compound & symmetry & method & bulk modulus B [GPa] \\
\hline
Ba2PdAu3Ga4 & P-4m2, tetragonal & r²SCAN & 70 \\
Zr3PdPt2Zn2In & Amm2, orthorhombic & r²SCAN & 149 \\